a-InGaZnO4 (cooling rate 270 K/ps), O atom (bonded to 2 In, 1 Ga and 1 Zn; 3.43 Å from the defect) at an O vacancy (charge +2; the missing O was bonded to 3 In and 1 Ga; nearest metals In at 2.0 Å, In at 2.2 Å, Ga at 2.8 Å, In at 2.8 Å and In at 3.5 Å) by LAK on r2SCAN geometries (remark: such values missed their lab check; a learned potential made the glass; the structure isn't a minimum in HSE06; includes a lasting rearrangement of the glass) => ¹⁷O quadrupole coupling C_Q (eQV_zz/h) 3.79 MHz
In-Ga-Zn oxide (amorphous, 3:1:2 metal atomic ratio), O atom (bonded to 3 In; 3.08 Å from the defect) at an O vacancy holding two H (charge +2; as one H on metal and a hydroxyl; the missing O was bonded to 2 In and 1 Ga; nearest metals In at 2.1 Å, In at 2.4 Å, Ga at 2.4 Å, Ga at 3.2 Å and Zn at 3.5 Å) by LAK on r2SCAN geometries (remark: such values missed their lab check; a learned potential made the glass) => ¹⁷O quadrupole coupling C_Q (eQV_zz/h) 5.56 MHz
In-Ga-Zn oxide (amorphous, 4:1:1 metal atomic ratio), O atom (bonded to 3 In; 3.09 Å from the defect) at an O vacancy holding two H (charge +2; as one H on metal and a hydroxyl; the missing O was bonded to 3 In and 1 Zn; nearest metals Zn at 1.9 Å, In at 2.1 Å, In at 2.2 Å, In at 2.4 Å and In at 3.6 Å) by HSE06 on r2SCAN geometries (remark: such values missed their lab check; a learned potential made the glass) => ¹⁷O quadrupole coupling C_Q (eQV_zz/h) 5.23 MHz
amorphous In-Ga-Zn oxide (In:Ga:Zn = 2:1:1), O atom (bonded to 2 In and 1 Zn; to 3 In and 1 Zn without the defect; 2.98 Å from the defect) at interstitial H (charge +1; as a hydroxyl; nearest metals Ga at 2.5 Å, In at 2.6 Å, In at 2.6 Å, Zn at 2.8 Å and In at 2.9 Å) by HSE06 on r2SCAN geometries (remark: such values missed their lab check; a learned potential made the glass; the sign means little, as η is near 1) => ¹⁷O quadrupole coupling C_Q (eQV_zz/h) -2.79 MHz
amorphous In-Ga mixed oxide with a molar In-to-Ga ratio of 1:1, O atom (bonded to 3 In and 1 Ga; 2.59 Å from the defect) at interstitial H (charge -1; as a hydroxyl; nearest metals Ga at 2.3 Å, In at 2.5 Å, In at 2.7 Å, In at 2.7 Å and In at 2.9 Å) by HSE06 on r2SCAN geometries (remark: such values missed their lab check; a learned potential made the glass; metals trap two of the electrons, and in HSE06 such forms are almost never as stable as charge +1) => ¹⁷O quadrupole coupling C_Q (eQV_zz/h) 4.81 MHz
amorphous In-Ga mixed oxide with a molar In-to-Ga ratio of 1:2, O atom (bonded to 2 In and 1 Ga; 3.59 Å from the defect) at interstitial H (charge -1; as H on metal; nearest metals In at 1.8 Å, In at 2.0 Å, Ga at 2.8 Å, In at 3.0 Å and In at 3.6 Å) by LAK on r2SCAN geometries (remark: such values missed their lab check; a learned potential made the glass; usually not the lowest form at this charge; includes a lasting rearrangement of the glass) => ¹⁷O quadrupole coupling C_Q (eQV_zz/h) 4.56 MHz
amorphous In-Zn mixed oxide with a molar In-to-Zn ratio of 1:3, O atom (bonded to 1 In and 3 Zn at 1.94 to 2.13 Å), quenched, defect-free, sample ID 1 by r2SCAN (remark: such values missed their lab check; a learned potential made the glass) => ¹⁷O quadrupole coupling C_Q (eQV_zz/h) -1.35 MHz, asymmetry parameter of the nuclear quadrupole interaction 0.76
amorphous Ga2O3, O atom (bonded to 3 Ga; 2.66 Å from the defect) at an O vacancy holding one H (charge +1; as H on metal; the missing O was bonded to 4 Ga; nearest metals Ga at 1.8 Å, Ga at 2.1 Å, Ga at 2.2 Å, Ga at 2.3 Å and Ga at 3.4 Å) by r2SCAN (remark: such values missed their lab check; a learned potential made the glass) => ¹⁷O quadrupole coupling C_Q (eQV_zz/h) 5.57 MHz, asymmetry parameter of the nuclear quadrupole interaction 0.46
In-Ga-Zn oxide (amorphous, 3:2:1 metal atomic ratio), O atom (bonded to 3 In and 1 Ga; 3.29 Å from the defect) at interstitial H (charge +1; as a hydroxyl; nearest metals In at 2.5 Å, In at 2.7 Å, In at 2.7 Å, In at 2.9 Å and Ga at 2.9 Å) by LAK on r2SCAN geometries (remark: such values missed their lab check; a learned potential made the glass) => ¹⁷O quadrupole coupling C_Q (eQV_zz/h) -3.11 MHz
In-Ga-Zn oxide (amorphous, 1:3:2 metal atomic ratio), O atom (bonded to 1 Ga and 3 Zn; to 1 Ga and 2 Zn without the defect; 2.68 Å from the defect) at an O vacancy (charge +2; the missing O was bonded to 3 Ga; nearest metals Ga at 1.7 Å, Ga at 1.9 Å, Zn at 3.1 Å, Zn at 3.3 Å and Ga at 3.4 Å) by LAK on r2SCAN geometries (remark: such values missed their lab check; a learned potential made the glass; includes a lasting rearrangement of the glass) => ¹⁷O quadrupole coupling C_Q (eQV_zz/h) 3.51 MHz
amorphous In-Zn mixed oxide with a molar In-to-Zn ratio of 1:1, O atom (neighbours Zn at 1.97 Å (which has 3 O), In at 2.08 Å (5 O), In at 2.11 Å (5 O), Zn at 2.30 Å (5 O); 2.43 Å from the defect) at an O vacancy holding one H (charge +1; as H on metal; the missing O was bonded to 1 In and 3 Zn; nearest metals Zn at 1.9 Å, Zn at 2.0 Å, Zn at 2.1 Å, Zn at 2.7 Å and In at 3.0 Å) by LAK on r2SCAN geometries (remark: such values missed their lab check; a learned potential made the glass; includes a lasting rearrangement of the glass) => ¹⁷O quadrupole coupling C_Q (eQV_zz/h) 2.13 MHz, asymmetry parameter of the nuclear quadrupole interaction 0.62
In-Ga-Zn oxide (amorphous, 10:1:1 metal atomic ratio), O atom (bonded to 4 In; 3.39 Å from the defect) at interstitial H (charge -1; as a hydroxyl; nearest metals In at 2.6 Å, In at 2.7 Å, In at 2.7 Å, In at 2.8 Å and In at 2.9 Å) by r2SCAN (remark: such values missed their lab check; a learned potential made the glass; it may ionize in a larger cell; metals trap two of the electrons, and in HSE06 such forms are almost never as stable as charge +1) => ¹⁷O quadrupole coupling C_Q (eQV_zz/h) 2.98 MHz, asymmetry parameter of the nuclear quadrupole interaction 0.52
amorphous Ga-Zn mixed oxide with a molar Ga-to-Zn ratio of 5:1, O atom (bonded to 3 Ga; 2.86 Å from the defect) at interstitial H (charge -1; as a hydroxyl; nearest metals Ga at 2.3 Å, Zn at 2.8 Å, Ga at 3.0 Å, Ga at 3.1 Å and Ga at 3.1 Å) by r2SCAN (remark: such values missed their lab check; a learned potential made the glass; metals trap two of the electrons, and in HSE06 such forms are almost never as stable as charge +1) => ¹⁷O quadrupole coupling C_Q (eQV_zz/h) -5.19 MHz, asymmetry parameter of the nuclear quadrupole interaction 0.73
In-Ga-Zn oxide (amorphous, 5:1:6 metal atomic ratio), O atom (bonded to 2 In and 1 Ga; 3.94 Å from the defect) at an O vacancy holding one H (charge -1; as H on metal; the missing O was bonded to 2 In and 2 Zn; nearest metals Zn at 1.8 Å, In at 2.0 Å, Zn at 2.3 Å, In at 2.7 Å and In at 3.7 Å) by LAK on r2SCAN geometries (remark: such values missed their lab check; a learned potential made the glass; it may ionize in a larger cell; metals trap two of the electrons, and in HSE06 such forms are almost never as stable as charge +1) => ¹⁷O quadrupole coupling C_Q (eQV_zz/h) 3.05 MHz
In-Ga-Zn oxide (amorphous, 3:1:1 metal atomic ratio), O atom (bonded to 4 In at 2.12 to 2.31 Å), quenched, defect-free, sample ID 3 by LAK on r2SCAN geometries (remark: such values missed their lab check; a learned potential made the glass) => ¹⁷O quadrupole coupling C_Q (eQV_zz/h) 5.25 MHz
In-Ga-Zn oxide (amorphous, 2:2:1 metal atomic ratio), O atom (bonded to 2 In and 2 Ga; 2.82 Å from the defect) at interstitial H (charge -1; as a hydroxyl; nearest metals Ga at 2.3 Å, In at 2.5 Å, In at 2.7 Å, In at 2.9 Å and Zn at 3.2 Å) by LAK on r2SCAN geometries (remark: such values missed their lab check; a learned potential made the glass; metals trap two of the electrons, and in HSE06 such forms are almost never as stable as charge +1) => ¹⁷O quadrupole coupling C_Q (eQV_zz/h) -2.25 MHz
In-Ga-Zn oxide (amorphous, 1:2:1 metal atomic ratio), O atom (bonded to 2 In and 1 Ga; 3.07 Å from the defect) at an O vacancy holding one H (charge -1; as H on metal; the missing O was bonded to 3 In and 1 Ga; nearest metals Ga at 2.3 Å, In at 2.3 Å, In at 2.4 Å, In at 2.5 Å and Zn at 3.1 Å) by r2SCAN (remark: such values missed their lab check; a learned potential made the glass; it may ionize in a larger cell; metals trap two of the electrons, and in HSE06 such forms are almost never as stable as charge +1; includes a lasting rearrangement of the glass) => ¹⁷O quadrupole coupling C_Q (eQV_zz/h) 5.17 MHz, asymmetry parameter of the nuclear quadrupole interaction 0.39
In-Ga-Zn oxide (amorphous, 2:1:2 metal atomic ratio), O atom (bonded to 2 In and 1 Zn; 2.81 Å from the defect) at an O vacancy holding one H (charge +1; as H on metal; the missing O was bonded to 1 In, 1 Ga and 1 Zn; nearest metals Ga at 1.8 Å, Zn at 1.9 Å, In at 2.2 Å, In at 3.5 Å and Ga at 3.5 Å) by HSE06 on r2SCAN geometries (remark: such values missed their lab check; a learned potential made the glass) => ¹⁷O quadrupole coupling C_Q (eQV_zz/h) 4.95 MHz
In-Ga-Zn oxide (amorphous, 1:1:4 metal atomic ratio), O atom (bonded to 2 In, 1 Ga and 1 Zn; 2.86 Å from the defect) at interstitial H (charge -1; as a hydroxyl; nearest metals Zn at 2.5 Å, In at 2.5 Å, Zn at 2.6 Å, Zn at 2.6 Å and In at 2.7 Å) by LAK on r2SCAN geometries (remark: such values missed their lab check; a learned potential made the glass; it may ionize in a larger cell; metals trap two of the electrons, and in HSE06 such forms are almost never as stable as charge +1; includes a lasting rearrangement of the glass) => ¹⁷O quadrupole coupling C_Q (eQV_zz/h) -2.20 MHz
In-Ga-Zn oxide (amorphous, 1:1:2 metal atomic ratio), O atom (bonded to 1 In and 2 Zn; 3.35 Å from the defect) at interstitial H (charge -1; as a hydroxyl; nearest metals Zn at 2.5 Å, In at 2.6 Å, Zn at 2.6 Å, Zn at 2.9 Å and Zn at 3.0 Å) by r2SCAN (remark: such values missed their lab check; a learned potential made the glass; it may ionize in a larger cell; metals trap two of the electrons, and in HSE06 such forms are almost never as stable as charge +1; includes a lasting rearrangement of the glass) => ¹⁷O quadrupole coupling C_Q (eQV_zz/h) -3.31 MHz, asymmetry parameter of the nuclear quadrupole interaction 0.67
amorphous In-Ga-Zn oxide (In:Ga:Zn = 5:1:3), O atom (of a hydroxyl; neighbours In at 2.25 Å (which has 6 O), In at 2.33 Å (5 O), In at 2.42 Å (6 O); H at 0.988 Å; 0.99 Å from the defect) at interstitial H (charge -1; as a hydroxyl; nearest metals Zn at 2.6 Å, In at 2.8 Å, In at 2.9 Å, In at 3.1 Å and In at 3.1 Å) by HSE06 on r2SCAN geometries (remark: such values missed their lab check; a learned potential made the glass; metals trap two of the electrons, and in HSE06 such forms are almost never as stable as charge +1; includes a lasting rearrangement of the glass) => ¹⁷O quadrupole coupling C_Q (eQV_zz/h) -4.87 MHz, asymmetry parameter of the nuclear quadrupole interaction 0.77
In-Ga-Zn oxide (amorphous, 4:2:3 metal atomic ratio), O atom (bonded to 2 In and 1 Zn; 2.53 Å from the defect) at an O vacancy (charge 0; the missing O was bonded to 1 In and 2 Ga; nearest metals Ga at 1.5 Å, In at 1.7 Å, Ga at 2.9 Å, In at 3.0 Å and Zn at 3.2 Å) by HSE06 on r2SCAN geometries (remark: such values missed their lab check; a learned potential made the glass) => ¹⁷O quadrupole coupling C_Q (eQV_zz/h) 6.00 MHz
amorphous In-Ga mixed oxide with a molar In-to-Ga ratio of 3:1, O atom (bonded to 2 In and 1 Ga; 2.15 Å from the defect) at an O vacancy holding two H (charge +2; as one H on metal and a hydroxyl; the missing O was bonded to 1 In and 2 Ga; nearest metals In at 1.8 Å, Ga at 1.8 Å, Ga at 2.7 Å, Ga at 2.9 Å and Ga at 3.5 Å) by LAK on r2SCAN geometries (remark: such values missed their lab check; a learned potential made the glass) => ¹⁷O quadrupole coupling C_Q (eQV_zz/h) 4.21 MHz